carbon diffusion in the Ir lattice | DFT (r2SCAN) (remark: this method missed its lab check) | energy barrier for interstitial C migration: 1.55 eV
grain boundary diffusion of C along the Σ3(112)[1-10] symmetric tilt boundary of fcc Rh | RPBE (remark: the same calculation in r2SCAN missed its lab check) | diffusion barrier of interstitial C along [1-10]: 0.43 eV | diffusion barrier of interstitial C along [11-1]: 1.65 eV
C diffusion along the Σ13 (320)[001] symmetric tilt grain boundary in fcc Cu | DFT (r2SCAN) (remark: this method missed its lab check) | diffusion barrier of interstitial C along [001]: 0.75 eV | diffusion barrier of interstitial C along [2-30]: 1.23 eV
C diffusion along the coincidence interface of Cu(111) with N-terminated wurtzite AlN(000-1), 13:9 lattice match, 13.9° rotation, strains of -2.2% and -2.2% in AlN | DFT (r2SCAN) (remark: this method missed its lab check; an idealized interface; the cell's two interfaces act on each other across the thin layer) | diffusion barrier of interstitial C along [-101]: 0.67 eV | diffusion barrier of interstitial C along [1-21]: 0.67 eV